DFT results

Li2In4AlAs3Se4 (Cmc21) / r2SCAN+rVV10 / net spin moment: 0.0 μB/atom
SmPd2Bi (Fm-3m) / r2SCAN (remark: 4f moments left out) / net spin moment: 0.0 μB/atom
Hf2Co3InSn (R3m) / r2SCAN / net spin moment: 0.0 μB/atom
InSbTe (Pnma) / rev-vdW-DF2 / mass density: 6.02 g/cm3 / energy above the convex hull of competing phases: 0 meV/atom
ScInSe2 (R-3m), temperature: 600, bands: hse06, doping: 19 / r2SCAN's bands fitted to HSE06's (with spin-orbit coupling) / band gap (+) or band overlap (−) of the band structure used, in HSE06 with SOC: 0.44 eV
TiSn5O12 (Pc), (160) surface / r2SCAN / γ_surf: 1.3 J m⁻²
CaMgSn2O6(0001) surface (R3) / r2SCAN / γ_surf: 1.0 J m⁻²
LiCuAs(311) surface (F-43m) / PBEsol / γ_surf: 0.8 J m⁻²
ZrNbGe (I4/mmm) / PBEsol / bulk modulus K: 157 GPa
YI2 (R3m) / r2SCAN / cell volume per atom: 38 Å³/atom
LiMg2RuH7 (P63/mmc) / r2SCAN+rVV10 / net spin moment: 0.0 μB/atom
Sc4S3 (R-3m) / r2SCAN / mass density: 3.45 g/cm3 / energy above the convex hull of competing phases: 27 meV/atom / atomization energy per atom: 5.36 eV/atom / total density of states (TDOS) at E_F: 0.44 per eV per atom